First-principles data

crystal, symmetry, theory, remark, energy of formation [eV/atom], lab value
W2MnAlO8, Pc, PBE+U, -, -2.40, -
InAlAsSb, P3m1, DFT (LDA), -, -0.17, -
Ga2Al2PSb3, Pm, DFT (r2SCAN), doubtful: it includes the strain energy of another functional's geometry, -0.26, -
hexagonal YAlO3, -, revPBE, -, -3.13, "YAlO3 (perovskite, Pnma): formation enthalpy -1813.4 kJ/mol, or -3.7589 eV/atom (298 K)"
Pt3HgO6, Cmmm, rSCAN, -, -0.66, -
Sr2HfZrO6, I4/m, DFT (r2SCAN), -, -3.62, -
In2GaP2As, P3m1, MACE-MPA-0 (machine-learned potential), -, -0.25, -
Al4HfGeSi2O14, Cm, DFT (PBEsol), -, -2.87, -
Ga2AlP2Sb, P3m1, TPSS, -, -0.31, -
Ag6InSn, P4/mmm, DFT (PBE), -, -0.02, -
In4AlP4As, Imm2, DFT (LDA), -, -0.28, -
SiO2, Pnma, DFT (PBEsol), -, -2.75, "SiO2 (cristobalite): formation enthalpy -909.5 kJ/mol, or -3.142 eV/atom (298 K, marked uncertain)"
NiMn2Se4, Fd-3m, SevenNet-l3i5 (machine-learned potential), -, -0.39, -
In4Al2N4AsP, Cm, WC, doubtful: it includes the strain energy of another functional's geometry, -0.21, -
rock-salt SnS, -, PET-MAD-S 1.6 (machine-learned potential), doubtful: it includes the strain energy of another functional's geometry, -0.42, SnS (Pnma): formation enthalpy -0.5182 eV/atom (298 K)
CuAu-ordered GaSb0.5As0.5, -, DFT (PBEsol), -, -0.19, -
AlSb, F-43m, rSCAN, -, -0.27, "formation enthalpy -12.44 kcal/mol (sphalerite, 298 K, extrapolated from 800 K with constant ΔCp, solid-electrolyte emf)"
La3Ti2AlO9, P4/mmm, DFT (r2SCAN), doubtful: it includes the strain energy of another functional's geometry, -3.51, -
InBi, R-3m, DFT (PBEsol), -, 0.05, -
ordered Hf0.375Ti0.625Si, Pmm2, DFT (r2SCAN), -, -0.49, -
PdTi3Ge2Si2, Pm, DFT (PBEsol), -, -0.44, -
VTaCN, P3m1, RPBE, doubtful: it includes the strain energy of another functional's geometry, -0.51, -
SrGa2, P6/mmm, DFT (PBEsol), -, -0.52, -
NiCu2Al5, Pmm2, DFT (PBEsol), -, -0.17, -